Calculated properties

* thermal ALD of Cu on Cu(111) from Cu(hfac)(vtms), then HI, then H2, doses: 10 Pa for 2 s then 100 Pa for 10 s then 100 Pa for 10 s, with 5 s purges, hfac: hexafluoroacetylacetonate, vtms: vinyltrimethylsilane, SiC5H12: a mean-field microkinetic model on r2SCAN+rVV10//rev-vdW-DF2 (worse than guessing on published processes) (remark: this model missed its lab check; a ligand's loss in the gas isn't simulated, so a lack of growth or a window may be false; the model has no sink for the precursor's carbon, so any that stays limits growth; self-limited growth, with solid C favoured) net per-cycle Cu growth at 300 °C 1.6 atoms/nm²